Compound; Symmetry; Method; Elastic constant C44 [GPa]; ν_VRH; Polycrystalline longitudinal elastic wave velocity vl [km s⁻¹]; Polycrystalline shear wave velocity [km s⁻¹]; Debye temperature from elastic constants [K]
Mn2N (dimanganese nitride); No. 194; PET-OMat-S (machine-learned potential); 162.2; 0.270; 8.758; 4.914; 789.6